Simulation summary

PET-MAD-S 1.6 (machine-learned potential) run on Zr3S4SeTe (space group P3m1, trigonal) (remark: doubtful: it includes the strain energy of another functional's geometry) finished: formation energy = -1.65 eV per atom
rev-vdW-DF2 run on NaBa2Sr2B3N6 (space group Fmmm, orthorhombic) finished: formation energy = -1.18 eV per atom
RPA@PBEsol run on Pd2Ni (space group P-3m1) (remark: doubtful: it includes the strain energy of another functional's geometry) finished: formation energy = -0.01 eV per atom
DFT (PBEsol) run on ZrPd5In (space group P4/mmm, tetragonal) finished: formation energy = -0.64 eV per atom
MACE-MPA-0 (machine-learned potential) run on Hf6Ga2Ge (space group P4/mmm, tetragonal) finished: formation energy = 0.06 eV per atom
DFT (r2SCAN) run on Hg8SeS3Te4 (space group C2, monoclinic) finished: formation energy = -0.19 eV per atom
DFT (LDA) run on LiSbS (space group P21/m, monoclinic) finished: formation energy = -0.79 eV per atom
BEEF-vdW run on ordered Mg0.5Hg0.5O (space group Pmmn, orthorhombic) finished: formation energy = -1.38 eV per atom